First-principles data

With HISS, we obtain for the point defect Ga_In in InAu3Pd2 [No. 70] (25% Ga substitution) a near-Fermi-level density of states (DOS, window half-width ≈ 0.4 eV) of 0.256 states/eV per atom.

With DFT-PBEsol, we obtain for the (010) surface of GaIn2P2Sb [No. 8] (8.4 Å thick film) an E_surf of 0.54 J m⁻².

With PBEsol+D3, we obtain for the (110) surface of Cs2GeBr6 [No. 225] (7.5 Å thick film) an electron affinity χ of 4.85 eV.

Calculations on the point defect Mo_Ag in silver dicyanamide (AgC2N3) [No. 62] (1/8 substitution) with PBE0 yield a calculated largest gap near E_F of 2.541 eV, a calculated ε(lowest unoccupied) − ε(highest occupied) of 2.541 eV and a total spin magnetic moment of the cell of 5 μB.

Calculations on C substituting for Ge (site 2 of 3) in Sn2Ge3Si7 [Pm] (1 in 6) with DD-RSH-CAM yield a calculated largest gap near E_F of 0.440 eV and a calculated ε(lowest unoccupied) − ε(highest occupied) of 0.440 eV.

With DFT-PBEsol, we obtain for the (110) surface of Sc2SbTe [No. 123] (8.7 Å thick film) (remark: doubtful) a near-Fermi-level density of states (DOS, window half-width ≈ 0.2 eV) of 0.454 states/eV per atom.

With hybrid DFT (HSE06), we obtain for Cd5SSeTe3 [Cm] an average volume per atom of 31.8 A^3/atom.

With vdW-DF2, we obtain for a neutral Hf vacancy (site 2 of 3) in Hf2Se3 [P-31c] (40-atom cell, Hf-rich) a defect formation enthalpy ΔH_f of -0.43 eV.

With DFT (LDA), we obtain for the (010) surface of Mo3Ti [No. 71] (6.6 Å thick film) (remark: doubtful: it includes the strain energy of another functional's geometry) an E_surf of 3.26 J m⁻².

With HISS, we obtain for the (001) surface of orthorhombic lanthanum yttrium oxide (8.8 Å thick film) a calculated lowest direct band-gap energy E_dir of 5.353 eV.

With mBJ, we obtain for Cu2Ga2Te3S [C2] a conduction-band effective mass of 0.16 m₀.

With DFT (r2SCAN), we obtain for Sc4Bi4TeSe3 [I4mm] a near-Fermi-level density of states (DOS, window half-width ≈ 0.4 eV) of 0.278 states/eV per atom.

Calculations on the (11-20) surface of Ca3SeC3 [No. 187] (10.1 Å thick film) with sX-LDA yield a calculated lowest direct band-gap energy E_dir of 0.677 eV.

Calculations on the (001) surface of GaIrSc [No. 62] (15.0 Å thick film) with DFT (r2SCAN) yield a vacuum work function of 4.50 eV.

With DFT (r2SCAN), we obtain for CsNaTlBi [R3m] a hole conductivity effective mass (directional harmonic mean) of 0.397 m₀.

Calculations on the (100) surface of Al2NiRhLa [No. 129] (8.5 Å thick film) with HSEsol yield a vacuum work function of 3.74 eV.

Calculations on the neutral point defect Va_In (site 3 of 6) in Ga2In6N5As3 [No. 156] (48-atom host supercell) with r2SCAN+D3(BJ) yield a near-Fermi-level density of states (DOS, window half-width ≈ 0.4 eV) of 0.225 states/eV per atom.

With HSE12, we obtain for the neutral point defect Va_Pd (next to 10 Pd and 2 Pt) in Pd8Pt [No. 139] (27-atom host supercell) a near-Fermi-level density of states (DOS, window half-width ≈ 0.4 eV) of 1.069 states/eV per atom.

With HSE06+D3, we obtain for Hf2S3Te [No. 6] an average volume per atom of 25.2 A^3/atom.

Calculations on the (10-10) surface of AlAu2Zr [No. 194] (11.5 Å thick film) with DFT (r2SCAN) yield an E_surf of 1.81 J m⁻².

With hybrid DFT (HSE06), we obtain for the (11-20) surface of UBi2O6 [P-3m1] (5.8 Å film) a mean nearest-neighbour distance of 2.075 angstrom, a slab thickness between the outermost nuclei of 5.462 angstrom and a shortest interatomic distance of 1.861 angstrom.

With PBEsol+DMFT, we obtain for the point defect Rh_Pt in PtSSe [No. 166] (1/8 substitution) a largest screened d-shell local moment in the paramagnetic phase of 0.029 μB and a maximum equal-time d-shell moment of 1.165 μB.

Calculations on Ni4Pt4CoFe [No. 99] with hybrid DFT (HSE06) yield a magnetic moment per atom of 1.07 μB per atom.

Calculations on Nb3TaN4 [No. 38] with hybrid DFT (HSE06) yield a calculated ε(lowest unoccupied) − ε(highest occupied) of 0.000 eV.